A neutral magnesium-on-zinc antisite (site 1 of 2) in magnesium cadmium zinc oxide Mg3CdZn2O6 (P3m1, #156) (36-atom host supercell, chemical potentials taken from the elemental phases) was studied in SevenNet-0 (machine-learned potential), where its formation energy equals -2.32 eV. A neutral oxygen vacancy in iridium(IV) oxide (IrO2) (P42/mnm, #136) (24-atom supercell, Ir-rich conditions) was studied in PBEsol, where its formation energy equals 2.27 eV. Within MACE-MPA-0 (machine-learned potential), a neutral nickel vacancy in Co-Ni-Al compound Co2NiAl3 (P-3m1, #164) (36-atom host supercell, chemical potentials taken from the elemental phases) is found to have a formation energy of 1.27 eV. Within optB86b-vdW, a neutral Sn-on-Ge antisite (next to 4 Si) in SnSi2CGe2 (P3m1) (24-atom cell, from the pure elements) (remark: doubtful: it includes the strain energy of another functional's geometry) is found to have a formation energy of 1.04 eV. A neutral phosphorus-on-antimony antisite (site 2 of 2) in In4PAsSb2 (R3m, #160) (32-atom host supercell, chemical potentials taken from the elemental phases) was studied in PBE (remark: doubtful: it includes the strain energy of another functional's geometry), where its formation energy equals -0.55 eV. Within PBEsol, a neutral silicon vacancy in diamond cubic elemental silicon (32-atom host supercell, chemical potentials taken from the elemental phases) is found to have a formation energy of 3.71 eV. Experiment gives Si (Fd-3m) a vacancy formation energy of 3.6 eV (error 0.5 eV). A neutral arsenic vacancy in K2As2SnS6 (P-3, #147) (33-atom host supercell, chemical potentials taken from the elemental phases) was studied in PBE, where its formation energy equals 1.39 eV. Within revPBE+D3(BJ), a neutral magnesium vacancy (site 2 of 5) in magnesium zinc oxide Mg5ZnO6 (Amm2, #38) (48-atom host supercell, chemical potentials taken from the elemental phases) (remark: doubtful: it includes the strain energy of another functional's geometry) is found to have a formation energy of 8.79 eV. A neutral Nb vacancy in NbSiAs (P4/nmm) (24-atom cell, from the pure elements) was studied in PET-OMAD-S (machine-learned potential), where its formation energy equals 3.72 eV. A neutral lead-on-tin antisite in PbB2SnO6 (R-3, #148) (40-atom host supercell, chemical potentials taken from the elemental phases) was studied in SCAN (remark: doubtful: it includes the strain energy of another functional's geometry), where its formation energy equals 3.02 eV. A neutral oxygen interstitial in CaFeP2O7 (P-1, #2) (44-atom host supercell, chemical potentials taken from the elemental phases) was studied in r²SCAN (remark: doubtful: it includes the strain energy of another functional's geometry), where its formation energy equals -0.80 eV. A neutral arsenic vacancy in In2PAs (P-4m2, #115) (32-atom host supercell, chemical potentials taken from the elemental phases) was studied in LDA, where its formation energy equals 2.47 eV.